| crystal | space group | case | method | remark | result | experiment |
|---|---|---|---|---|---|---|
| ordered LaIn$_{0.25}$Ga$_{0.75}$O$_3$ | P$\bar{1}$, #2 | - | HSE06 | - | Ga–neighbour distance averaged over the 6 closest atoms 2.006 Å | - |
| Ag5 In2 Sn2 | P$\bar{1}$, #2 | (010) surface plane, 10.1 Å slab | r²SCAN | doubtful | mean density of states in a window of roughly ±0.2 eV centred on E$_F$ 0.257 states/eV per atom | - |
| Cu7 Sn1 | Fm$\bar{3}$m, #225 | substitutional Bi on the Sn site, 1 of 4 replaced | PBEsol | - | mean density of states in a window of roughly ±0.4 eV centred on E$_F$ 0.311 states/eV per atom | - |
| Hf$_2$CSe MAX phase | - | (11$\bar{2}$0) surface plane, 5.1 Å slab | PBEsol | doubtful | mean density of states in a window of roughly ±0.2 eV centred on E$_F$ 0.659 states/eV per atom | - |
| Cu3 Pt4 | R3, #146 | substitutional Au on the Pt site (site 1 of 2), 1 of 16 replaced | r2SCAN+SOC | - | mean density of states in a window of roughly ±0.4 eV centred on E$_F$ 0.717 states/eV per atom | - |
| Ag1 O3 Te1 | P2$_1$/m, #11 | substitutional Cd on the Ag site (6-fold site), 1 of 8 replaced | PBEsol | - | substitutional energy -1.18 eV | - |
| RuO2 | P42/mnm | - | HSE06 | - | mean density of states in a window of roughly ±0.4 eV centred on E$_F$ 0.237 states/eV per atom | - |
| Ba1 Fe1 O6 Os1 | P312, #149 | - | HSE06 | doubtful: the run may have ended in a false, metastable or unconverged electronic or spin state | max. atomic spin moment m$_s$ 1.242 Bohr magnetons | - |
| IrPdZnSn | I-4m2 | neutral Sn vacancy, 32-atom cell, from the pure elements | SOGGA11 | - | energy of formation 1.61 eV | - |
| C15 TiCo$_2$ | - | substitutional Ta on the Co site, 1 of 16 replaced | HSE06 | - | substitutional energy -0.77 eV | - |
| HfTa2SnSe8 | P2/m | neutral Ta vacancy, 36-atom cell | optB88-vdW | - | mean density of states in a window of roughly ±0.4 eV centred on E$_F$ 0.264 states/eV per atom | - |
| Hg3 Pb1 Te4 | P$\bar{4}$3m, #215 | substitutional In on the Pb site, 1 of 4 replaced | r²SCAN | - | unit-cell edge length a 6.731 Å; ⟨d⟩ from the doped site to its 4 NNs 2.837 Å; ΔV/V (per-atom volumes) -1.351 % | - |
| Ag1 Al1 Hg2 S4 | I$\bar{4}$2m, #121 | substitutional Zn on the Ag site, 1 of 5 replaced | BLYP | - | substitutional energy -0.36 eV | - |
| CuAl2-type Ta$_2$Ni | - | substitutional In on the Ni site, 1 of 8 replaced | HSE06 | - | mean density of states in a window of roughly ±0.4 eV centred on E$_F$ 0.651 states/eV per atom | - |
| ordered Sn$_{0.25}$Ge$_{0.75}$ | R3m, #160 | substitutional P on the Ge site (next to 4 Ge), doped with 16.7% phosphorus | r²SCAN | - | unit-cell edge length a 4.229 Å; c-axis lattice parameter 19.82 Å; ⟨d⟩ from the doped site to its 4 NNs 2.454 Å; ΔV/V (per-atom volumes) -1.005 % | - |
| Hf4 Rh5 Sc1 | P4/mmm, #123 | - | PET-MAD-S 1.6 (machine-learned potential) | - | mean atomic volume 17.3 Å³/atom | - |
| La2 Mo2 O7 | I4$_1$/amd, #141 | substitutional S on the O site (next to 4 La), 1 of 28 replaced | r²SCAN | - | mean density of states in a window of roughly ±0.4 eV centred on E$_F$ 0.246 states/eV per atom; spin polarization around the Fermi energy 99.99 %; net spin magnetisation per cell 16 Bohr magnetons; max. atomic spin moment m$_s$ 1.360 Bohr magnetons | - |
| In4 N1 P3 | Amm2, #38 | neutral In vacancy (next to 4 P), calculated in a cell of 32 atoms | r²SCAN | doubtful: the moment doesn't fit the electron count, so bands are partly filled on this k-mesh | calculated HOMO-LUMO gap 0.000 eV | - |
| Pd2 Sb1 Sr1 | Pmmn, #59 | - | BEEF-vdW | - | mean density of states in a window of roughly ±0.4 eV centred on E$_F$ 0.445 states/eV per atom | - |
| Cs2Cd2OSe2 | C2/m | - | PBEsol | - | lowest optical phonon frequency at Γ (imaginary shown as negative) 48.00 cm-1 | - |
| NiS2 | Pnnm | - | r²SCAN | - | mean density of states in a window of roughly ±0.2 eV centred on E$_F$ 0.758 states/eV per atom | - |
| Ni2CuIn2 | - | (11-20) film, about 8 Å thick (on the ordered crystal's own axes) | BLYP | - | mean density of states in a window of roughly ±0.2 eV centred on E$_F$ 0.617 states/eV per atom | - |
| θ-aluminum oxide | C2/m, #12 | (100) surface plane, 11.5 Å slab | HSE06@PBE | - | electron affinity (EA) 1.97 eV | Al2O3 (phase not stated): electron affinity = 1.92 eV |
| Ga2 Mg1 Pt1 Sr1 | Imm2, #44 | (100) surface plane, 6.5 Å slab | MACE-MPA-0 (machine-learned potential) | - | surface formation energy 0.83 J/m^2 | - |